Calculated properties

| Compound | Space group | System | Theory | Remark | Result |
|---|---|---|---|---|---|
| HfSiO4 | I41/amd, No. 141 | H–H complex (H(i)–H(i)), charge 0, atom: Hf with 8 O at 2.12 to 2.26 Å and 2 H at 2.22 Å, 2.2 Å from the defect | HSE06 ΔSCF on r2SCAN geometries | such values missed their lab check, which had only other elements; the frozen core may make Hf's shifts 10 to 20% too large | ΔBE(Hf 4f) vs. defect-free bulk 0.16 eV |
| a-SiO2 slab with 4.1 surface OH per nm² | - | reaction O-H* + Mo(PhEt)2 → O-Mo(PhEt)(PhEt·H)* (Mo(PhEt)2 = bis(ethylbenzene)molybdenum) at a full inhibitor layer of acetic acid (bound by AcOH + OH* → C2H3O2* + H2O; 3.4 per nm²), less one molecule per cell,, 1.45 nm² supercell, gas pressure 10 Pa | transition-state theory on r2SCAN+rVV10 | not checked against measurements; a structure isn't fully relaxed; an unconfirmed saddle; one patch of a glass that a learned potential made; the product can fall back, so it assumes a further step that takes 1 s; the slab has a lower form; with estimated vibrations | log10 of net reaction events per site per second at 150 °C, disregarding competing reactions -24.9; log10 of net reaction events per site per second at 250 °C, disregarding competing reactions -23.1; log10 of net reaction events per site per second at 350 °C, disregarding competing reactions -21.9 |
| tetragonal (P42/nmc) phase of Hf0.5Zr0.5O2 doped with Dy on 6.25% of cation sites, with 1.56% of the O sites vacant for charge compensation | - | stress-free, Hf15Zr15Dy2O63 SQS supercell, one configuration | HSE06 on r2SCAN+rVV10 geometries | not checked against measurements; 4f levels left out | theoretical bandgap energy (counting any defect levels) 5.8 eV |
| scission of surface-bound Al(C2H5)F2 into surface-bound AlF2 and C2H5 on the Al/Ni termination of NiAl(110) | - | - | r2SCAN+rVV10//rev-vdW-DF2 | the same calculation in rev-vdW-DF2 missed its lab check | barrier height from the adsorbed reactant to the transition state 0.87 eV; transition-state energy referenced to the vapor-phase reactant -1.26 eV |